DFT results

When a Zn atom (bonded to 4 O; 3.50 Å from the defect) at interstitial H (charge -1; as a hydroxyl; nearest metals Zn at 2.6 Å, Zn at 2.6 Å, In at 2.7 Å, Ga at 2.8 Å and Ga at 3.1 Å) in low-density a-InGaZnO4 (ρ = 4.75 g/cm³) is calculated with LAK on r²SCAN geometries (remark: such values missed their lab check; a learned potential made the glass; metals trap two of the electrons, and in HSE06 such forms are almost never as stable as charge +1), the nuclear quadrupole coupling constant C_Q of ⁶⁷Zn is 25.8 MHz.
We ran LAK on r²SCAN geometries on a Zn atom (bonded to 4 O; 2.92 Å from the defect) at interstitial H (charge +1; as a hydroxyl; nearest metals Zn at 2.5 Å, In at 2.6 Å, Zn at 2.6 Å, Zn at 2.6 Å and Zn at 2.6 Å) in amorphous oxide of In and Zn in the atomic ratio 1:3 (remark: such values missed their lab check; a learned potential made the glass) and found that its nuclear quadrupole coupling constant C_Q of ⁶⁷Zn is 18.3 MHz.